Computed values

| Crystal | System | Method | Remark | Total ionization cross section at an incident electron energy of 200 eV [Å²] | Total ionization cross section at an incident electron energy of 500 eV [Å²] | Total ionization cross section at an incident electron energy of 1000 eV [Å²] |
|---|---|---|---|---|---|---|
| gaseous SeOF4 | name: tetrafluorooxoselenium | binary-encounter-Bethe (BEB) theory on Hartree-Fock orbitals with an ωB97M-V threshold | not checked against measurements | 6.84 | 4.60 | 2.95 |